| crystal | space group | case | theory | remark | result |
|---|---|---|---|---|---|
| GaP | P63mc, hexagonal | wurtzite, uniaxial tension along [0001], all other stress components relaxed | r2SCAN | - | relative change in volume ΔV/V0 under 1% tensile strain 0.7 %; relative change in volume ΔV/V0 under 2.5% tensile strain 1.8 %; relative change in volume ΔV/V0 under 5% tensile strain 3.7 %; relative change in volume ΔV/V0 under 7.5% tensile strain 5.7 %; relative change in volume ΔV/V0 under 10% tensile strain 7.8 %; relative change in volume ΔV/V0 under 12.5% tensile strain 10.0 % |
| α-cristobalite SiO2(101) slab bearing 4.9 single silanols (≡Si-OH) per square nanometer of surface | - | band of the C-H stretch of CH3 bonded to N (mixed with the antisymmetric C-H stretch of CH3 bonded to N; the higher in wavenumber of 2 such; one mode per cell) at the reacting site after the step La-O-H* + Hf(NMe2)4 → La-O-Hf(NMe2)3* + HNMe2 (earlier: LaCp3 binds at O-H and loses Cp as CpH, then H2O replaces the grafted group's Cp with OH, releasing CpH (twice)), 1.6 nm² surface cell | rev-vdW-DF2 | such values missed their lab check in r2SCAN+rVV10; other bonds also changed, which the equation doesn't show; the product may have lower forms | wave number (harmonic) 2875 1/cm |
| bare rutile-type TiO2(110) | - | recoil ejection of O from the surface, outermost surface O, 2-fold coordinated to Ti, one run after a 8.89 eV kick straight out along the normal, lateral cell area 1.15 nm², 0 K | r2SCAN molecular dynamics | - | height of the O atom above its initial position at 5.4 fs 0.54 Å; height of the O atom above its initial position at 12.06 fs 1.06 Å; height of the O atom above its initial position at 21.29 fs 1.59 Å; height of the O atom above its initial position at 31.62 fs 2.02 Å; height of the O atom above its initial position at 48.28 fs 2.54 Å |
| the reaction N2H4* → 2 NH2* on Ru(0001) precovered with 9.8 CO per nm² | - | 1.02 nm² cell | optB88-vdW//rev-vdW-DF2 | the same calculation in rev-vdW-DF2 missed its lab check on clean surfaces' barriers; any barrier to entering the layer is left out | apparent activation energy relative to the gas-phase reactant -1.48 eV |
| CdF2(111) | - | reaction Cd(acac)* + F* + Hacac(g) → Cd(acac)2* + HF(g) at a top Cd atom (originally bonded to 7 F), 1.50 nm² cell | ωB97M-V//r2SCAN+rVV10 | not checked against measurements | reaction energy of the ligand uptake step 0.04 eV |
| substitutional Ru on Si sites at the (114)[1-10] symmetric tilt grain boundary of C11b-MoSi2 | - | solute swapped for a Si atom 0.2 Å from the plane of the boundary, one per 0.81 nm² of boundary area | r2SCAN | not checked against measurements; may not be fully relaxed | segregation energy from substitutional solution in the MoSi2 bulk (negative when the solute is bound) -4.06 eV |
| surface reaction (CH3)2NNH2_ads → CH3N(CH2)NH2_ads + H_ads on single-crystal Ni(111) | - | - | optB88-vdW//rev-vdW-DF2 | not checked against measurements | energy change of the surface reaction, each species adsorbed on its own -0.01 eV |
| Si | - | Cr_i–Au_Si, charge -1, spin 2, about Cs symmetry, nucleus: Si with 3 Si at 2.34 to 2.36 Å, 1 Au at 2.48 Å and 1 Cr at 2.68 Å, 2.68 Å from the atom with the most spin, mean of 2 alike | r2SCAN on HSE06 geometries | sensitive to the k-mesh | net unpaired spin inside the atomic Voronoi polyhedron -0.078 electrons |
| hexagonal La2O3 | P-3m1, trigonal | O_i–H_i, charge -1, at a 6-fold site of O, C2h symmetry, atom: the defect's H, with 2 O and 6 La as neighbours | r2SCAN | the structure may be metastable in r2SCAN | H···O distance to the nearest acceptor that the O–H bond points toward 1.16 Å; D···A distance (O–H···O, nearest acceptor faced by the bond) 2.33 Å; O–H···O bond angle for the closest acceptor that O–H points towards 180 degrees |
| ZnMgO2 | Pmc21, orthorhombic | Pt_Mg center, alloy with ordered site occupancies, growth conditions best suited to forming the defect, μ_Pt − μ_Pt(elemental) = 0 eV, μ_Mg − μ_Mg(elemental) = -4.79 eV | r2SCAN with HSE06 band edges | the host itself is unstable; the chemical potentials are unsure; not checked against measurements | ΔEf(q = +2) with the Fermi energy at the VBM -0.50 eV; ΔEf(q = +1) with the Fermi energy at the VBM 0.82 eV; ΔEf(q = 0) with the Fermi energy at the VBM 2.96 eV; ΔEf(q = -1) with the Fermi energy at the VBM 5.87 eV; ΔEf(q = -2) with the Fermi energy at the VBM 9.48 eV; midgap formation energy 2.75 eV |
| the reaction CH3CH(CH3)O* → CH3CHCH3* + O* on Si/Ti-terminated Ti5Si3(0001) | - | - | optB88-vdW//rev-vdW-DF2 | the same calculation in rev-vdW-DF2 missed its lab check; the program warned about an electronic state | activation energy from the adsorbed reactant 0.67 eV |
| MgO | - | V_O–N_O, charge +2, spin 1/2, about C2 symmetry, nucleus: O with 6 Mg at 2.07 to 2.17 Å, 2.9 Å from the atom with the most spin, mean of 2 alike | PBEsol on HSE06 geometries | - | ¹⁷O A_iso -1.62 MHz; electron–nuclear dipolar coupling constant T for ¹⁷O (A∥ = A_iso + 2T) -5.01 MHz; nuclear quadrupole coupling constant of ¹⁷O -0.62 MHz; net unpaired spin inside the atomic Voronoi polyhedron 0.029 electrons |
| beta-Ga2O3 | - | Ti_Ga–Li_Ga, charge 0, spin 1/2, on the Ga site with 4 O at a mean 1.84 Å and the Ga site with 6 O at a mean 2.00 Å, about C1 symmetry, nucleus: Ti with 6 O at 1.75 to 2.21 Å, part of the defect, 4.52 Å from the atom with the most spin | PBEsol on HSE06 geometries | transition-metal guests' couplings missed their lab check | ⁴⁷Ti isotropic hyperfine coupling constant -0.04 MHz; axial component of the ⁴⁷Ti hyperfine tensor, (A∥ − a_iso)/2 -0.04 MHz |
| (10-10) face of AlN, otherwise bare | - | reaction OH* → O* + H* (decomposition of an adsorbed fragment; the group's H moves to a surface N atom that is three or more bonds from its site, and its O atom bonds to a surface Al atom that is two bonds from its site) at two bonded surface atoms (Al-OH and N-H), cell area 1.23 nm² | HSE06-D3(BJ)//r2SCAN+rVV10 | not checked against measurements | ΔE_rxn (product minus reactant energy) 0.22 eV |
| amorphous oxide with a metal composition of In:Ga:Zn = 1:3:6 | - | O atom (bonded to 1 Ga and 2 Zn at 1.85 to 1.92 Å) (the higher in coupling of 2 such), undefected host, quenched structure no. 6 | r2SCAN | such values missed their lab check; a learned potential made the glass | nuclear quadrupole coupling constant C_Q of ¹⁷O 5.55 MHz; η (EFG) 0.46 |
| reaction Ti(N(CH3)2)2Cl2* → Ti(N(CH3)2)2Cl* + Cl* on Al-terminated Al3Ti(110) precovered with 2.9 N(CH3)2 per nm² | - | supercell area of 1.4 nm² | optB88-vdW//rev-vdW-DF2 | the same calculation in rev-vdW-DF2 missed its lab check on clean surfaces' barriers; the layer rearranges into a higher form than its reference, and a lower one may exist; the barrier may be too high, as the path starts above the reactants' lowest state; the program warned about an electronic state | activation energy from the adsorbed reactant 0.56 eV |
| monoclinic HfO2 | - | W_Hf–Ca_Hf, charge -2, spin 1, about C1 symmetry, nucleus: Hf with 7 O at 1.97 to 2.30 Å, 3.39 Å from the atom with the most spin | HSE06 | hardly checked against measurements for such a metal; the isotropic part lacks core polarization | ¹⁷⁷Hf HFC principal value Aii (lowest in magnitude) 3.38 MHz; ¹⁷⁷Hf HFC principal value Aii (second largest in magnitude) 3.92 MHz; largest-magnitude principal value of the ¹⁷⁷Hf hyperfine tensor 5.05 MHz |
| amorphous oxide with a metal composition of In:Ga:Zn = 2:1:3 | - | Zn atom (bonded to 5 O; to 4 O without the defect; 3.76 Å from the defect) at an O vacancy (charge +2; the missing O was bonded to 2 In and 2 Zn; nearest metals Zn at 1.8 Å, In at 2.6 Å, Zn at 2.6 Å, In at 2.7 Å and In at 3.4 Å) | r2SCAN | such values missed their lab check; a learned potential made the glass; includes a lasting rearrangement of the glass | nuclear quadrupole coupling constant C_Q of ⁶⁷Zn -13.1 MHz; η (EFG) 0.64 |
| the reaction Rh(CH2CHCH2)(CO)2* → Rh(CO)2* + CH2CHCH2* on Si-terminated MnP-type RhSi(011) (axes b < a < c) precovered with 7.6 Cl per nm² | - | 1.58 nm² cell | optB88-vdW//rev-vdW-DF2 | the same calculation in rev-vdW-DF2 missed its lab check on clean surfaces' barriers; the barrier may be too high, as the path starts above the reactants' lowest state; the layer rearranges into a higher form than its reference, and a lower one may exist | apparent activation energy relative to the gas-phase reactant -0.47 eV; change in apparent activation energy relative to the clean surface, both measured from the gas phase 2.21 eV |
| the gas-phase dissociative electron attachment e⁻ + SnHEt3 → SnEt3 + H⁻ | - | - | CCSD(T)//ωB97X-D3(BJ) | not checked against measurements | 0 K thermochemical threshold energy 2.51 eV |
| aqueous SiF3-OSiH3 + OH⁻ reaction (Si–O cleavage, SiO2 cluster model) | - | no additional explicit waters, 1 M etchant, associative pathway | PBE0-D3(BJ)/SMD//B3LYP-D4 | this method missed its lab check; with so few waters the separated reactants lie too high, so the etchant seems too reactive | reactant-complex free energy at 25 °C, referenced to the free reactants 16.9 kJ/mol; relative Gibbs energy of the intermediate adduct (25 °C, separated reactants taken as zero) -131.8 kJ/mol; Gibbs free energy of TS2 (Si–O bond cleavage with H transfer) relative to the separated reactants at 25 °C -44.2 kJ/mol; Gibbs energy ΔG of the post-reactive complex relative to the reactants at infinite separation (25 °C) -95.4 kJ/mol |
| gas-phase dissociative electron attachment e⁻ + CrCp(CO)2(NO) → Cr(CO)2(NO)⁻ + Cp | - | - | r2SCAN-D4//ωB97X-D3(BJ) | not checked against measurements; the double hybrid and the other functionals disagree | 0 K thermochemical threshold energy 3.08 eV |
| AlMo3 | Pm-3n, cubic | vacancy-assisted Ti migration, substitutional on the Mo site, paired with V_Mo | r2SCAN | not checked against measurements; an upper bound; activation energies built on it missed their lab check | migration barrier in all three dimensions 3.57 eV; peak energy of the highest impurity–vacancy exchange step, measured from the most strongly bound impurity–vacancy pair 2.98 eV |
| antiparallel CdCl2 homobilayer with the stacking sequence AbC AcB | - | sites labeled bottom to top, uppercase for anions and lowercase for cations | optB86b-vdW | not checked against measurements | interlayer distance between facing atomic planes 2.957 Å; electrostatic potential difference (vacuum above minus vacuum below) -6.7 mV; rigid-layer shear (C) mode frequency 16.6 1/cm; interlayer breathing frequency ωLB in the rigid-layer model 32.0 1/cm; change in average atomic-site electrostatic potential from the bottom layer to the top layer -6.8 mV |